DFT results

Task: estimate the optB86b-vdW result for an antiparallel bilayer of PtSe2 on HfS2 midway between AbC AcB and AbC BaC stacking (sites lettered from the bottom, anions in capitals, strained to a common lattice) (remark: not checked against measurements).
Answer: potential step ΔV (upper minus lower vacuum) -19.4 mV

Q: What does HSE06-D3(BJ) on r²SCAN+rVV10 geometries give for a 4-layer stack of GaS in AbbA BccB AbbA BccB stacking (sites lettered from the bottom, anions in capitals) (remark: not checked against measurements)?
A: The potential step ΔV (upper minus lower vacuum) is -6.9 mV and the out-of-plane 2D polarisation (positive upwards) is -0.061 pC/m.

Task: estimate the HSE06-D3(BJ) on r²SCAN+rVV10 geometries result for a 5-layer stack of BN in Ab Ca Ac Ba Ab stacking (sites lettered from the bottom, anions in capitals) (remark: not checked against measurements).
Answer: potential step ΔV (upper minus lower vacuum) -233.2 mV and out-of-plane 2D polarisation (positive upwards) -2.065 pC/m

Task: estimate the optB86b-vdW result for a bilayer of H-MoSTe (S-Mo-Te from the bottom) on WSe2 in AbA AbA stacking (sites lettered from the bottom, anions in capitals, strained to a common lattice) (remark: not checked against measurements).
Answer: potential step ΔV (upper minus lower vacuum) 1370.7 mV

Q: What does HSE06-D3(BJ) on r²SCAN+rVV10 geometries give for a stack of MoS2, WS2 and WS2 (bottom to top) in AbA BcB CaC stacking (sites lettered from the bottom, anions in capitals, strained to a common lattice) (remark: not checked against measurements)?
A: The potential step ΔV (upper minus lower vacuum) is -73.5 mV and the out-of-plane 2D polarisation (positive upwards) is -0.651 pC/m.

Q: What does optB86b-vdW give for a bilayer of H-MoSTe (S-Mo-Te from the bottom) on MoSe2 in AbA AbA stacking (sites lettered from the bottom, anions in capitals, strained to a common lattice) (remark: not checked against measurements)?
A: The potential step ΔV (upper minus lower vacuum) is 1385.7 mV.

Task: estimate the HSE06-D3(BJ) on r²SCAN+rVV10 geometries result for a WSSe/MoSe$_{2}$ heterobilayer with AbA CaC stacking (WSSe on top, Se-W-S from bottom to top) (sites lettered from the bottom, anions in capitals, strained to a common lattice) (remark: not checked against measurements).
Answer: potential step ΔV (upper minus lower vacuum) -669.3 mV

Q: What does rev-vdW-DF2 give for an AbA BcB-stacked WSe$_{2}$ bilayer at 0° twist (under a vertical pressure of 2 GPa, sites lettered from the bottom, anions in capitals) (remark: not checked against measurements)?
A: The potential step ΔV (upper minus lower vacuum) is -79.0 mV, the in-plane rigid-layer mode frequency is 19.8 cm^-1, the out-of-plane rigid-layer mode frequency is 34.5 cm^-1, the valence band splitting at the K point (top two bands) is 94 meV and the interlayer electrostatic potential difference (top minus bottom, averaged over each layer's atoms) is -76.2 mV.

Task: estimate the optB86b-vdW result for an antiparallel bilayer of PtSe2 in AbC AcB stacking (at -4% biaxial strain, sites lettered from the bottom, anions in capitals) (remark: not checked against measurements).
Answer: potential step ΔV (upper minus lower vacuum) 72.3 mV, in-plane rigid-layer mode frequency 16.3 cm^-1, out-of-plane rigid-layer mode frequency 24.0 cm^-1 and interlayer electrostatic potential difference (top minus bottom, averaged over each layer's atoms) 60.8 mV

Q: What does HSE06-D3(BJ) on r²SCAN+rVV10 geometries give for single-layer GaS capped with an antiparallel SnS$_{2}$ monolayer in the AbbA CbA arrangement (sites lettered from the bottom, anions in capitals, strained to a common lattice) (remark: not checked against measurements)?
A: The potential step ΔV (upper minus lower vacuum) is -4.3 mV.

Q: What does rev-vdW-DF2 in Quantum ESPRESSO on VASP's geometries give for a bilayer of H-WSTe (S-W-Te from the bottom) on WSe2 in AbA BcB stacking (sites lettered from the bottom, anions in capitals, strained to a common lattice) (remark: not checked against measurements; a Janus layer's step is sensitive to this code's pseudopotentials)?
A: The potential step ΔV (upper minus lower vacuum) is 1237.3 mV.

Q: What does rev-vdW-DF2 give for a bilayer of WSSe (S-W-Se from the bottom) on MoSSe (S-Mo-Se from the bottom) midway between AbA BcB and AbA CaC stacking (sites lettered from the bottom, anions in capitals, strained to a common lattice) (remark: not checked against measurements)?
A: The potential step ΔV (upper minus lower vacuum) is 1414.2 mV.

Task: estimate the HSE06-D3(BJ) on r²SCAN+rVV10 geometries result for antiparallel bilayer HfS$_{2}$ with AbC AcB stacking (under a vertical pressure of 8 GPa, sites lettered from the bottom, anions in capitals) (remark: not checked against measurements).
Answer: potential step ΔV (upper minus lower vacuum) -10.3 mV

Q: What does rev-vdW-DF2 give for 2L α-In$_{2}$Se$_{3}$ (AbBcA/BaCcB, tetrahedral sides outward) (sites lettered from the bottom, anions in capitals) (remark: not checked against measurements; a layer's own planes slip at some shifts, so it may keep its form only by symmetry)?
A: The potential step ΔV (upper minus lower vacuum) is 32.1 mV, the in-plane rigid-layer mode frequency is 12.9 cm^-1, the out-of-plane rigid-layer mode frequency is 21.8 cm^-1 and the interlayer electrostatic potential difference (top minus bottom, averaged over each layer's atoms) is 32.4 mV.

Q: What does rev-vdW-DF2 give for an AbA-BcB-stacked bilayer of Janus MoSSe (Se-Mo-S, bottom to top) on MoSe$_{2}$ (sites lettered from the bottom, anions in capitals, strained to a common lattice) (remark: not checked against measurements)?
A: The potential step ΔV (upper minus lower vacuum) is -786.9 mV, the in-plane rigid-layer mode frequency is 18.2 cm^-1 and the out-of-plane rigid-layer mode frequency is 30.8 cm^-1.

Q: What does HSE06-D3(BJ) on r²SCAN+rVV10 geometries give for a 5-layer stack of MoS2 in AbA BcB CaC AbA BcB stacking (sites lettered from the bottom, anions in capitals) (remark: not checked against measurements)?
A: The potential step ΔV (upper minus lower vacuum) is -204.6 mV and the out-of-plane 2D polarisation (positive upwards) is -1.812 pC/m.

Q: What does HSE06-D3(BJ) on r²SCAN+rVV10 geometries give for a parallel bilayer of MoSe2 on WSe2 in AbA CaC stacking (sites lettered from the bottom, anions in capitals, strained to a common lattice) (remark: not checked against measurements)?
A: The potential step ΔV (upper minus lower vacuum) is 17.6 mV.

Task: estimate the rev-vdW-DF2 result for an antiparallel bilayer of GaSe-type AlS on H-MoTe2 midway between AbA BaaB and AbA CbbC stacking (sites lettered from the bottom, anions in capitals, strained to a common lattice) (remark: not checked against measurements).
Answer: potential step ΔV (upper minus lower vacuum) 55.2 mV

Task: estimate the HSE06-D3(BJ) on r²SCAN+rVV10 geometries result for a parallel bilayer of WSi2N4 on MoSi2N4 in AbBcBbA AbBcBbA stacking (sites lettered from the bottom, anions in capitals, strained to a common lattice) (remark: not checked against measurements).
Answer: potential step ΔV (upper minus lower vacuum) 0.6 mV

Task: estimate the rev-vdW-DF2 result for a parallel heterobilayer of PtSe$_{2}$ on HfSe$_{2}$ with AbC AbC stacking (sites lettered from the bottom, anions in capitals, strained to a common lattice) (remark: not checked against measurements).
Answer: potential step ΔV (upper minus lower vacuum) -82.0 mV, in-plane rigid-layer mode frequency 17.7 cm^-1 and out-of-plane rigid-layer mode frequency 27.0 cm^-1

Task: estimate the HSE06-D3(BJ) on r²SCAN+rVV10 geometries result for an antiparallel bilayer of SnS2 in AbC AcB stacking (at +4% biaxial strain, sites lettered from the bottom, anions in capitals) (remark: not checked against measurements).
Answer: potential step ΔV (upper minus lower vacuum) 13.2 mV

Task: estimate the HSE06-D3(BJ) on r²SCAN+rVV10 geometries result for a parallel heterobilayer of SnS$_{2}$ on HfS$_{2}$ with AbC AbC stacking (sites lettered from the bottom, anions in capitals, strained to a common lattice) (remark: not checked against measurements).
Answer: potential step ΔV (upper minus lower vacuum) -26.0 mV

Q: What does HSE06-D3(BJ) on r²SCAN+rVV10 geometries give for an antiparallel bilayer of ZrS2 on H-MoTe2 in AbA AcB stacking (sites lettered from the bottom, anions in capitals, strained to a common lattice) (remark: not checked against measurements)?
A: The potential step ΔV (upper minus lower vacuum) is -172.9 mV.

Q: What does HSE06-D3(BJ) on r²SCAN+rVV10 geometries give for a parallel bilayer of ZrSe2 on GaSe midway between AbbA BcA and AbbA CaB stacking (sites lettered from the bottom, anions in capitals, strained to a common lattice) (remark: not checked against measurements)?
A: The potential step ΔV (upper minus lower vacuum) is -35.8 mV.